Calculated properties

compound, symmetry, functional, result
tetragonal YBiO₂Cl₂, P4/nmm, r2SCAN+D4, minimum VB1–VB2 splitting over states near the VBM 0.00 eV; smallest principal effective mass of holes 0.72 m0; splitting between the top two valence bands at the VBM 0.11 eV
monoclinic cadmium chloride (CdCl₂), C2/m, r2SCAN+D4, minimum VB1–VB2 splitting over states near the VBM 0.00 eV; smallest principal effective mass of holes 2.72 m0; mh* along the heaviest direction 4.77 m0; splitting between the top two valence bands at the VBM 0.22 eV